DFT results

Task: estimate the r2SCAN+rVV10 result for the etch step (*Ge)2(*GeF)GeF + H2O(g) → (*Ge)2GeF(OH) + *GeHF (H2O breaking the Ge-Ge dimer bond) on Ge(100)-(2×1), with one F on each dimer atom (1.28 nm² cell) (remark: not checked against measurements).
Answer: adsorption energy ΔE_ads of the unreacted species (more negative = more strongly bound) -0.76 eV and E_rxn (product minus isolated reactants) -0.78 eV